Task: estimate the DFT-r2SCAN result for ScIrCuSi2 in I-4m2 (remark: metallic, and in good metals electrons carry most of the heat).
Answer: bulk over shear modulus 2.91, longitudinal sound speed 5.45 km/s, transverse sound speed 2.65 km/s, mean sound speed 2.97 km/s, Debye temperature 358 K and minimum lattice thermal conductivity 0.98 W/(m K)

Q: What does DFT-r2SCAN give for AgGaO(SO4) in C2/c?
A: The bulk over shear modulus is 3.33, the longitudinal sound speed is 5.04 km/s, the transverse sound speed is 2.33 km/s, the mean sound speed is 2.63 km/s, the Debye temperature is 345 K and the minimum lattice thermal conductivity is 1.1 W/(m K).

Q: What does DFT-r2SCAN give for Sr4BiO6 in R-3c?
A: The bulk over shear modulus is 2.16, the longitudinal sound speed is 4.71 km/s, the transverse sound speed is 2.52 km/s, the mean sound speed is 2.82 km/s, the Debye temperature is 329 K and the minimum lattice thermal conductivity is 0.84 W/(m K).

Task: estimate the DFT-r2SCAN result for Ca3Ga in P21/m (remark: metallic, and in good metals electrons carry most of the heat).
Answer: bulk over shear modulus 1.95, longitudinal sound speed 4.14 km/s, transverse sound speed 2.28 km/s, mean sound speed 2.54 km/s, Debye temperature 232 K and minimum lattice thermal conductivity 0.45 W/(m K)

Q: What does DFT-r2SCAN give for ordered Ga0.7Al0.3 in C2/m (remark: metallic, and in good metals electrons carry most of the heat)?
A: The bulk over shear modulus is 7.75, the longitudinal sound speed is 3.72 km/s, the transverse sound speed is 1.24 km/s, the mean sound speed is 1.41 km/s, the Debye temperature is 163 K and the minimum lattice thermal conductivity is 0.52 W/(m K).

Task: estimate the r2SCAN+rVV10 result for vacancy-ordered double perovskite Rb2TeCl6 in Fm-3m.
Answer: bulk over shear modulus 1.88, longitudinal sound speed 3.07 km/s, transverse sound speed 1.71 km/s, mean sound speed 1.90 km/s, Debye temperature 184 K and minimum lattice thermal conductivity 0.38 W/(m K)

Task: estimate the DFT-r2SCAN result for La3Zn2Al7 in R-3m (remark: metallic, and in good metals electrons carry most of the heat).
Answer: bulk over shear modulus 1.34, longitudinal sound speed 5.56 km/s, transverse sound speed 3.40 km/s, mean sound speed 3.75 km/s, Debye temperature 407 K and minimum lattice thermal conductivity 0.91 W/(m K)

Q: What does DFT-r2SCAN give for YCu2Ga2 in P4/nmm (remark: metallic, and in good metals electrons carry most of the heat)?
A: The bulk over shear modulus is 2.55, the longitudinal sound speed is 4.77 km/s, the transverse sound speed is 2.42 km/s, the mean sound speed is 2.71 km/s, the Debye temperature is 316 K and the minimum lattice thermal conductivity is 0.82 W/(m K).

Task: estimate the DFT-r2SCAN result for Hf2AuGa3 in Cm (remark: metallic, and in good metals electrons carry most of the heat).
Answer: bulk over shear modulus 2.68, longitudinal sound speed 4.08 km/s, transverse sound speed 2.04 km/s, mean sound speed 2.28 km/s, Debye temperature 262 K and minimum lattice thermal conductivity 0.67 W/(m K)

Task: estimate the DFT-r2SCAN result for Ta3NbMn8 in P3m1 (remark: metallic, and in good metals electrons carry most of the heat).
Answer: bulk over shear modulus 1.06, longitudinal sound speed 5.08 km/s, transverse sound speed 3.29 km/s, mean sound speed 3.61 km/s, Debye temperature 442 K and minimum lattice thermal conductivity 1.1 W/(m K)

Q: What does DFT-r2SCAN give for TbOF in R-3m?
A: The bulk over shear modulus is 2.11, the longitudinal sound speed is 5.52 km/s, the transverse sound speed is 2.97 km/s, the mean sound speed is 3.32 km/s, the Debye temperature is 418 K and the minimum lattice thermal conductivity is 1.1 W/(m K).

Task: estimate the DFT-r2SCAN result for Na2Ba6Cr2Ru2O17 in P63/mmc.
Answer: bulk over shear modulus 1.99, longitudinal sound speed 4.92 km/s, transverse sound speed 2.70 km/s, mean sound speed 3.01 km/s, Debye temperature 363 K and minimum lattice thermal conductivity 0.94 W/(m K)

Q: What does DFT-r2SCAN give for HfTi2Ni4As4 in Pm (remark: metallic, and in good metals electrons carry most of the heat)?
A: The bulk over shear modulus is 2.03, the longitudinal sound speed is 5.53 km/s, the transverse sound speed is 3.02 km/s, the mean sound speed is 3.36 km/s, the Debye temperature is 407 K and the minimum lattice thermal conductivity is 1.1 W/(m K).

Task: estimate the DFT-r2SCAN result for AgS2O7 in P-1.
Answer: bulk over shear modulus 3.02, longitudinal sound speed 3.80 km/s, transverse sound speed 1.82 km/s, mean sound speed 2.05 km/s, Debye temperature 246 K and minimum lattice thermal conductivity 0.67 W/(m K)

Q: What does DFT-r2SCAN give for MnCu8 in I4/mmm (remark: metallic, and in good metals electrons carry most of the heat)?
A: The bulk over shear modulus is 2.74, the longitudinal sound speed is 5.05 km/s, the transverse sound speed is 2.50 km/s, the mean sound speed is 2.81 km/s, the Debye temperature is 367 K and the minimum lattice thermal conductivity is 1.1 W/(m K).

Q: What does DFT-r2SCAN give for ScZrFe2Si2C in Cm (remark: metallic, and in good metals electrons carry most of the heat)?
A: The bulk over shear modulus is 1.36, the longitudinal sound speed is 6.83 km/s, the transverse sound speed is 4.16 km/s, the mean sound speed is 4.59 km/s, the Debye temperature is 572 K and the minimum lattice thermal conductivity is 1.5 W/(m K).

Task: estimate the r2SCAN+rVV10 result for Ba3Au4Sb4 in C2/m (remark: metallic, and in good metals electrons carry most of the heat).
Answer: bulk over shear modulus 2.17, longitudinal sound speed 3.23 km/s, transverse sound speed 1.72 km/s, mean sound speed 1.93 km/s, Debye temperature 187 K and minimum lattice thermal conductivity 0.39 W/(m K)

Task: estimate the DFT-r2SCAN result for NaBN2H6 in P21/c.
Answer: bulk over shear modulus 2.25, longitudinal sound speed 4.67 km/s, transverse sound speed 2.47 km/s, mean sound speed 2.76 km/s, Debye temperature 396 K and minimum lattice thermal conductivity 1.2 W/(m K)

Q: What does DFT-r2SCAN give for MgIn2As2 in P63/mmc (remark: metallic, and in good metals electrons carry most of the heat)?
A: The bulk over shear modulus is 1.88, the longitudinal sound speed is 4.18 km/s, the transverse sound speed is 2.33 km/s, the mean sound speed is 2.59 km/s, the Debye temperature is 265 K and the minimum lattice thermal conductivity is 0.58 W/(m K).

Q: What does DFT-r2SCAN give for Cs2TeO4 in Pnma?
A: The bulk over shear modulus is 3.02, the longitudinal sound speed is 2.57 km/s, the transverse sound speed is 1.23 km/s, the mean sound speed is 1.39 km/s, the Debye temperature is 143 K and the minimum lattice thermal conductivity is 0.34 W/(m K).

Task: estimate the DFT-r2SCAN result for Sr5Ag2Sn in I4/mcm (remark: metallic, and in good metals electrons carry most of the heat).
Answer: bulk over shear modulus 1.95, longitudinal sound speed 3.19 km/s, transverse sound speed 1.76 km/s, mean sound speed 1.96 km/s, Debye temperature 177 K and minimum lattice thermal conductivity 0.34 W/(m K)

Task: estimate the DFT-r2SCAN result for LaAg4Ga2 in Cmmm (remark: metallic, and in good metals electrons carry most of the heat).
Answer: bulk over shear modulus 2.78, longitudinal sound speed 3.89 km/s, transverse sound speed 1.92 km/s, mean sound speed 2.15 km/s, Debye temperature 236 K and minimum lattice thermal conductivity 0.58 W/(m K)

Task: estimate the r2SCAN+rVV10 result for InTeSe in P21/c.
Answer: bulk over shear modulus 1.52, longitudinal sound speed 2.58 km/s, transverse sound speed 1.52 km/s, mean sound speed 1.69 km/s, Debye temperature 161 K and minimum lattice thermal conductivity 0.32 W/(m K)

Q: What does r2SCAN+rVV10 give for NaNdSe2 in R-3m?
A: The bulk over shear modulus is 1.54, the longitudinal sound speed is 3.90 km/s, the transverse sound speed is 2.30 km/s, the mean sound speed is 2.55 km/s, the Debye temperature is 254 K and the minimum lattice thermal conductivity is 0.53 W/(m K).

Q: What does DFT-r2SCAN give for HfTa3Ga2 in Fmm2 (remark: metallic, and in good metals electrons carry most of the heat)?
A: The bulk over shear modulus is 1.51, the longitudinal sound speed is 5.00 km/s, the transverse sound speed is 2.96 km/s, the mean sound speed is 3.28 km/s, the Debye temperature is 377 K and the minimum lattice thermal conductivity is 0.91 W/(m K).

Task: estimate the DFT-r2SCAN result for Y2IrIn8 in P4/mmm (remark: metallic, and in good metals electrons carry most of the heat).
Answer: bulk over shear modulus 2.11, longitudinal sound speed 3.80 km/s, transverse sound speed 2.05 km/s, mean sound speed 2.29 km/s, Debye temperature 238 K and minimum lattice thermal conductivity 0.54 W/(m K)

Q: What does DFT-r2SCAN give for Ag4In2Al in Cm (remark: metallic, and in good metals electrons carry most of the heat)?
A: The bulk over shear modulus is 5.36, the longitudinal sound speed is 3.40 km/s, the transverse sound speed is 1.31 km/s, the mean sound speed is 1.49 km/s, the Debye temperature is 167 K and the minimum lattice thermal conductivity is 0.47 W/(m K).

Q: What does DFT-r2SCAN give for Ca2IrZnC in P4/mmm (remark: metallic, and in good metals electrons carry most of the heat)?
A: The bulk over shear modulus is 1.75, the longitudinal sound speed is 4.94 km/s, the transverse sound speed is 2.81 km/s, the mean sound speed is 3.12 km/s, the Debye temperature is 343 K and the minimum lattice thermal conductivity is 0.80 W/(m K).

Task: estimate the DFT-r2SCAN result for NbPd5As in P4/mmm (remark: metallic, and in good metals electrons carry most of the heat).
Answer: bulk over shear modulus 3.83, longitudinal sound speed 4.73 km/s, transverse sound speed 2.08 km/s, mean sound speed 2.35 km/s, Debye temperature 278 K and minimum lattice thermal conductivity 0.78 W/(m K)

Task: estimate the DFT-r2SCAN result for Ti3MoIn2 in Cmmm (remark: metallic, and in good metals electrons carry most of the heat).
Answer: bulk over shear modulus 2.17, longitudinal sound speed 5.31 km/s, transverse sound speed 2.84 km/s, mean sound speed 3.17 km/s, Debye temperature 362 K and minimum lattice thermal conductivity 0.90 W/(m K)

Task: estimate the DFT-r2SCAN result for Y3InO in P63/mmc (remark: metallic, and in good metals electrons carry most of the heat).
Answer: bulk over shear modulus 1.56, longitudinal sound speed 4.80 km/s, transverse sound speed 2.82 km/s, mean sound speed 3.13 km/s, Debye temperature 330 K and minimum lattice thermal conductivity 0.73 W/(m K)

Task: estimate the r2SCAN+rVV10 result for In2CrZr2Se6 in C2/m.
Answer: bulk over shear modulus 2.04, longitudinal sound speed 3.29 km/s, transverse sound speed 1.79 km/s, mean sound speed 2.00 km/s, Debye temperature 201 K and minimum lattice thermal conductivity 0.44 W/(m K)